Simulation summary

Compound  Space group  System  Functional  Remark  Result
monoclinic HfO2  P21/c  complex formed by tantalum at the hafnium position and an interstitial hydrogen atom (Ta_Hf–H_i), charge 0, atom: Ta with 1 H at 1.73 Å and 7 O at 1.97 to 2.29 Å, part of the defect  PBEsol ΔSCF on r2SCAN geometries  such values missed their lab check, which had only other elements; the frozen core may make Ta's shifts 10 to 20% too large  Ta 4f XPS chemical shift vs. Ta on the Hf site (q = +1) -1.08 eV
a-HfO2 between two TaN(001) contacts (4.8 extra O/nm²)  -  Ta atom (bonded to 1 H at 1.75 Å and 5 N at 2.13 to 2.34 Å; bonded to the added H; 4.5 Å into the electrode from the electrode's other outer plane) at interstitial H (3.2 Å into the electrode from the electrode's outer plane) in a stack  PBEsol ΔSCF on r2SCAN geometries  atoms' shifts narrowly missed their lab check; one small model of the interface; the stack has a lower, rebuilt form  ΔEB(Ta 4f) relative to the same atom in the defect-free system -0.23 eV; Ta 4f initial-state shift referenced to the same atom without the defect -0.31 eV; screening part of the defect-induced Ta 4f core-level shift (same atom, with vs. without the defect) 0.08 eV
baddeleyite (ZrO2)  -  complex formed by calcium at the zirconium position and tantalum at the zirconium position (CaZr–TaZr), charge -1, atom: Ta with 7 O at 1.86 to 2.26 Å, part of the defect  r2SCAN ΔSCF  such values missed their lab check, which had only other elements; the frozen core may make Ta's shifts 10 to 20% too large  Ta 4f XPS chemical shift vs. Ta on the Zr site (q = +1) -0.46 eV; initial-state component of the Ta 4f XPS chemical shift, referenced to tantalum substituting for zirconium in the +1 charge state -0.51 eV; final-state component of the Ta 4f CLS (vs. Ta_Zr with q = +1) 0.05 eV